rev-vdW-DF2//r²SCAN+rVV10 predicts that the reaction Ru(C6H6)(chd) → Ru(chd)* + C6H6* (Ru(C6H6)(chd) = (benzene)(1,3-cyclohexadiene)ruthenium) at a full inhibitor layer of aniline (bound by aniline → C6H6N* + ½ H2; 1.9 per nm²) on Ru(0001) (clean surface) (1.57 nm² supercell) (remark: not checked against measurements; a spectator ligand has slipped on or left its metal; the inhibitors move aside, over an unknown barrier) has a reaction energy (from the separated reactants to the adsorbed products) of -0.74 eV.
RPBE//r²SCAN+rVV10 predicts that the etch step NF3(g) → 3 F (each on 1 Ti) + N (on 2 Si and 1 Ti) (NF3 breaking its N-F bond) on bare C54-TiSi2(001) (1.57 nm² surface cell) (remark: not checked against measurements; other bonds change too; the surface is metastable, as it has a lower form) has a reaction energy (from the separated reactants to the product) of -11.71 eV.
RPBE//rev-vdW-DF2 predicts that CH3C(N)NC(CH2)CH2O* dissociation to CH3C(N)NC(CH2)CH2* + O* at the (111) surface of copper (remark: not checked against measurements) has a reaction energy (each species adsorbed separately) of 0.35 eV.
HSE06-D3(BJ)//r²SCAN+rVV10 predicts that the reaction H* + H* → H2(g) (recombinative desorption) at neighbouring atoms of two dimers in one row (Si-H and Ge-H) on H-covered Si(001)-2×1 (2.36 nm² cell) (remark: not checked against measurements) has a reaction energy (to the separated products) of 2.05 eV, a reaction energy (to the adsorbed products, before desorption) of 1.97 eV and a desorption energy of the gaseous product of 0.08 eV.
RPBE//rev-vdW-DF2 gives the decomposition of adsorbed MoO(acac) to adsorbed Mo(acac) and an adsorbed O atom on Mo(111) (acac: acetylacetonate) (remark: this method puts whole depositions too far uphill) a reaction energy (each species adsorbed separately) of 0.37 eV.
r²SCAN+rVV10//rev-vdW-DF2 predicts that the reaction Al(CH3CH(CH2)CH3)I* → Al(CH3CH(CH2)CH3)* + I* on Al-terminated θ-CuAl2(001) (remark: this method puts whole depositions too far uphill) has a reaction energy (each species adsorbed separately) of 0.02 eV.
r²SCAN+rVV10 gives the reaction Mo(CO)6 → Mo(CO)5* + CO* at a full inhibitor layer of iodoethane (bound by EtI → C2H4* + I* + ½ H2; 2.7 per nm²), less one molecule per cell, on W(110) (clean surface) (1.48 nm² supercell) (remark: not checked against measurements; other bonds change too; the inhibitors move aside, over an unknown barrier; the reference layer relaxed to a lower form) a reaction energy (from the separated reactants to the adsorbed products) of -4.18 eV.
r²SCAN+rVV10//rev-vdW-DF2 gives CH3CNCH* dissociation to CH2CNCH* + H* at the (111) surface of iridium (remark: not checked against measurements) a reaction energy (each species adsorbed separately) of -0.12 eV.
HSE06-D3(BJ)//r²SCAN+rVV10 predicts that the reaction [C2H3O2]* + Hf(MeCp)2Me2 → Me* + [C2H3O2]Hf(MeCp)2Me (Hf(MeCp)2Me2 = dimethylbis(methylcyclopentadienyl)hafnium) at a full inhibitor layer of acetic acid (bound by AcOH + NH2* → C2H3O2* + NH3; 4.3 per nm²), less one molecule per cell, on amorphous Si3N4 with surface densities of 4.3 NH2 and 4.3 NH per nm² (1.16 nm² supercell) (remark: not checked against measurements; its edge-sharing tetrahedra may be unusually reactive; one patch of a glass that a learned potential made; the slab has a lower form) has a reaction energy (from the separated reactants to the adsorbed products) of -1.64 eV and a reaction energy (from the separated reactants to the separated products) of -0.76 eV.
PBE0-D3(BJ) on r²SCAN+rVV10 geometries predicts that the reaction Al-O + H2O → Al-OH + H-O of one molecule with one Al-O bond in amorphous Al3O3N (at one 1.77 Å bond picked for a low product, with the attacked Al bonded to 3 O and 1 N, and the leaving O to 3 Al at angles of 92° and 134° to the bond) (remark: the same calculation in r2SCAN+rVV10 missed its lab check on reaction energies; a learned potential made the glass; other bonds change too; the search is unsure in glasses with a metal; the molecule splits at another bond first) has a reaction energy (from the free gas and the empty glass, negative if favourable) of -1.05 eV.
r²SCAN+rVV10//rev-vdW-DF2 predicts that the reaction CH3NH* → CH2NH* + H* on Ni/Si-terminated NiSi(111) (remark: not checked against measurements) has a reaction energy (each species adsorbed separately) of -0.60 eV.
rev-vdW-DF2//r²SCAN+rVV10 predicts that the reaction O-H* + B2H6 → O-B2H5* + H2 on dried amorphous SiO2 surface exposing strained Si sites (free OH density 1.4 nm⁻²) (1.45 nm² supercell) (remark: not checked against measurements; one patch of a glass that a learned potential made; other bonds change too; the slab has a lower form) has a reaction energy (from the separated reactants to the separated products) of -0.56 eV.
RPBE//rev-vdW-DF2 gives the reaction H2* → 2 H* on Si-terminated tetragonal MoSi2(112) precovered with 16.9 Si per nm² (1.24 nm² cell) (remark: not checked against measurements; the surface itself rearranges; the layer rearranges into a lower form than its reference; the layer has a lower arrangement that the search missed) a reaction energy (each species adsorbed separately) of -1.23 eV.
r²SCAN+rVV10//rev-vdW-DF2 gives the surface step H2* + F* → HF* + H* over Al/Ir-terminated IrAl(110) (remark: not checked against measurements) a reaction energy (each species adsorbed separately) of -0.40 eV.
rev-vdW-DF2 predicts that the surface reaction CH3Cl(a) → CH3(a) + Cl(a) on the N termination of ε-TaN(10-11) (remark: not checked against measurements) has a reaction energy (each species adsorbed separately) of -2.50 eV.
RPBE//rev-vdW-DF2 gives CCN* → CN* + C* on Rh(211) (remark: not checked against measurements) a reaction energy (each species adsorbed separately) of -0.98 eV.
HSE06-D3(BJ)//r²SCAN+rVV10 with a ωB97M-V cluster correction gives the reaction Cl* + H* → HCl(g) (recombinative desorption) at the two atoms of one dimer (Si-Cl and Si-H) on otherwise Cl-passivated Si(001)-2×1 surface (2.36 nm² surface cell) (remark: not checked against measurements) a reaction energy (to the separated products) of 3.08 eV, a reaction energy (to the adsorbed products, before desorption) of 2.46 eV and a desorption energy of the gaseous product of 0.63 eV.
rev-vdW-DF2 predicts that the reaction Al(CH3)3* + RuCl2(CO)3* → Al(CH3)3Cl* + RuCl(CO)3* on the Al-terminated RuAl(100) surface (remark: this method puts whole depositions too far uphill; an adsorbate has partly split) has a reaction energy (each species adsorbed separately) of -0.69 eV.
optB88-vdW//r²SCAN+rVV10 gives the reaction HexSH → SH* + C6H13* (HexSH = hexanethiol) on clean TiN (100) facet (1.16 nm² supercell) (remark: not checked against measurements) a reaction energy (from the separated reactants to the adsorbed products) of -1.86 eV.
rev-vdW-DF2 gives the reaction Al(N(CH3)2)(EtCp)* → Al(EtCp)* + N(CH3)2* on Al/Ni-terminated NiAl(110) (remark: this method puts whole depositions too far uphill) a reaction energy (each species adsorbed separately) of 0.38 eV.
r²SCAN+rVV10 gives the reaction [C4H9O3P]H* + MoO2Cl2 → [C4H9O3P]MoO2Cl* + HCl at a full inhibitor layer of butylphosphonic acid (bound by BuPO3H2 + OH* → PC4H10O3* + H2O; 3.3 per nm²) on a-HfO2 (6.7 OH/nm²) (1.19 nm² supercell) (remark: not checked against measurements; one patch of a glass that a learned potential made; the separated products may be too high) a reaction energy (from the separated reactants to the separated products) of -0.01 eV.
rev-vdW-DF2 gives the dissociation step Mo(NH3)Cl5(ad) → MoCl5(ad) + NH3(ad) on β-Mo2N(001) with mixed Mo/N termination (remark: this method puts whole depositions too far uphill; the program warned about an electronic state) a reaction energy (each species adsorbed separately) of -2.00 eV.
rev-vdW-DF2 gives the cleavage of cyclo[CH(SiH3)CHCHCHCH]* to give C5H5* and SiH3* over Si-terminated PtSi(011) (unit cell with b < a < c) (remark: not checked against measurements) a reaction energy (each species adsorbed separately) of -0.09 eV.